MGGAC run on Mn4Fe2Pb3Ge3 (space group Pmmm), 1 + 1 superlattice finished: magnetic moment = 1.32 μB per atom
PBEsol+SOC run on Ti2GaZn3 (space group R-3m) finished: magnetic moment = 0.23 μB per atom
N12 run on LuHfMnNi2 (space group Pmmn), 2 + 2 superlattice (remark: doubtful: it relaxed to a cell whose proportions differ from the given one's by over 8%) finished: magnetic moment = 0.47 μB per atom
DFT-r2SCAN run on U2CuAuSn2 (space group P-6m2), 1 + 1 superlattice finished: magnetic moment = 1.04 μB per atom